First-principles data

The reaction [C6H6O3P]* + HfCl4 → Cl* + [C6H6O3P]HfCl3* at a full inhibitor layer of phenylphosphonic acid (bound by PhPO3H2 + OH* → PC6H5O3* + H* + H2O; 3.3 per nm²) on a-HfO2 (6.7 OH/nm²) (cell footprint 1.19 nm²) was studied in HSE06-D3(BJ)//r2SCAN+rVV10 (remark: not checked against measurements; one patch of a glass that a learned potential made; the top may be a constrained point on the way into the layer; the top of the way in, as none of the reaction's own was located), where its ΔETS (vs. separated reactants) equals -0.62 eV.